Simulation summary

Crystal; Symmetry; Case; Method; Average volume per atom [Å3/atom]
NbZrAs; I4/mmm; (001) biaxial strain, ε = -0.8%; HSE; 18.0
Sn₂Zn₂SrBa; P3̄m1; -; SG4; 28.7
ZnPdBaAs₂; I4̄m2; -; MS-B86bl; 22.1
Al₃BP₃Sb; Amm2; -; PET-OMat-S (machine-learned potential); 20.4